half-Heusler NiSbSc / r2SCAN+rVV10 / E_form: -0.99 eV per atom
AgOF [P-1] / r2SCAN / net spin moment: 0.00 μB/atom
zinc iron gallium oxide (Zn2Fe3GaO8) [No. 166] / r2SCAN+U (remark: without LO-TO splitting) / maximum zone-center phonon frequency (no LO-TO splitting): 673 cm^-1
aluminum sulfide (AlS) [No. 194] / AMSET without the carriers' screening of phonons (r2SCAN's bands fitted to HSE06's, with spin-orbit coupling) / μp at 600 K from AMSET: 14 cm²/Vs / AMSET power factor S²σ at optimal hole doping at 600 K: 7.5 μW/(cm K²) / thermoelectric power from AMSET for 10¹⁹ holes/cm³ at 600 K: 431 μV K⁻¹ / maximum p-type thermoelectric figure of merit at 600 K (assumed κL): 0.39 / μh (AMSET, 600 K, second-best axis): 3 cm²/Vs / polar optical phonon scattering rate of holes in the pure crystal at 600 K: 120.5 per ps
F3IO [No. 19] / HSE06 / computed Eg^dir: 4.96 eV
intermetallic Ho3Cu2Ga4 [No. 156] / r2SCAN / compression modulus: 85 GPa
AsGaSZn [No. 160], temperature: 300 / HSE06 / HSE06 BTE lattice thermal conductivity κL in the best-conducting direction at room temperature: 20.05 W m⁻¹ K⁻¹ / orientation-averaged phonon thermal conductivity at room temperature excluding phonon-isotope scattering (BTE with the HSE06 hybrid functional): 20.46 W m⁻¹ K⁻¹ / Γ_4ph/Γ_total of heat-carrying modes (300 K, BTE, HSE06): 9.6 % / phonon MFP at 50% of cumulative κL at room temperature from the HSE06 Boltzmann transport equation: 197.6 nm / κL along a at room temperature (HSE06, BTE): 20.05 W m⁻¹ K⁻¹ / b-axis lattice thermal conductivity at room temperature (HSE06, phonon BTE): 20.05 W m⁻¹ K⁻¹
intermetallic Ca3Pd2Zn9 [No. 71], (001)-oriented surface / r2SCAN / work function: 3.09 eV
CaSn2O5 [Pbam] / r2SCAN / net spin moment: 0.00 μB/atom
ErFe2Al [Pmma] / r2SCAN / mean atomic volume: 16.9 Å^3/atom
indium gallium arsenide (In2GaAs3) [No. 119] / HSE06 / computed Eg^dir: 0.59 eV
titanium tantalum carbide (TiTa2C3) [No. 71] / r2SCAN / width of the hyperbolic energy window: 0.00 eV / chroma: 9 / CIELAB lightness: 65 / CIELAB red–green component: 8 / b* value: 4.2 / minimum plasma frequency over polarization directions: 6.33 eV